DFT results

* Si<sub>2</sub>CGe (#115): GFN1-xTB (tight binding) density of states within about 0.4 eV of the Fermi level 0.143 states/eV per atom
* NbMoSe<sub>2</sub>Te<sub>2</sub> (#187), neutral Nb-site vacancy, 24-site supercell: r2SCAN density of states within about 0.4 eV of the Fermi level 0.451 states/eV per atom
* ThPtPb (#189): PBEsol density of states within about 0.4 eV of the Fermi level 0.732 states/eV per atom
* CoAl<sub>2</sub> (#164), neutral H interstitial defect, 27-site supercell: PBE density of states within about 0.4 eV of the Fermi level 0.599 states/eV per atom, spin polarisation near the Fermi level -16.66 %, net spin moment of the cell 4.23 μB, largest spin moment on one atom 0.612 μB